Within r²SCAN, Cu2CrTi3S8 (space group R-3m) is found to have a nearest-neighbour Cu–S distance of 2.24 Å, a nearest-neighbour Cr–S distance of 2.42 Å and a nearest-neighbour Ti–S distance of 2.44 Å. Within r²SCAN+U, AgCu2GeF8 (space group P-1) is found to have a nearest-neighbour Ge–F distance of 1.80 Å, a nearest-neighbour Cu–F distance of 1.94 Å and a nearest-neighbour Ag–F distance of 2.26 Å. Within r²SCAN, La6CoSn2S14 (space group P3) is found to have a volume magnetization μ0M of 0.063 T. Mn2Pd5Sb (space group Pbam) was studied in r²SCAN, where its density of states at the Fermi level with spin-orbit coupling equals 0.40 per eV per atom. Within r²SCAN, Hf2CrNi (space group P4/mmm) is found to have a Cr quadrupolar coupling constant CQ (absolute value) of 10.6 MHz, a highest zero-field quadrupole resonance frequency of the Cr nuclei of 5.29 MHz, a Vzz at the Ni nucleus of -2.45 ×10²¹ V/m², a Ni-site field-gradient asymmetry parameter of 0.00, a Ni quadrupolar coupling constant CQ (absolute value) of 9.60 MHz and a highest zero-field quadrupole resonance frequency of the Ni nuclei of 4.80 MHz. Within r²SCAN+rVV10, Ba2GaSbS5 (space group Pnma) is found to have an energy separation between the two highest valence bands of 0.00 eV. CuPd2Cl6 (space group C2/c) was studied in r²SCAN+U+rVV10, where its average partial charge on copper by Bader partitioning equals 0.93 e, its average partial charge on palladium by Bader partitioning equals 0.72 e and its average partial charge on chlorine by Bader partitioning equals -0.39 e. Within r²SCAN+rVV10 shifted to the HSE06 gap, C10H16O5 (space group P-1) is found to have an energy at which direct absorption first reaches 1 per micrometre of 6.00 eV, a calculated onset–gap separation (E_onset − E_gap) of 0.18 eV, an energy at which direct absorption first reaches 10 per micrometre of 7.98 eV, a coefficient of direct absorption for 589 nm light of 0.00 per μm and an ideal solar cell efficiency for a 0.5 μm thick absorber with direct absorption only of 0.0 %.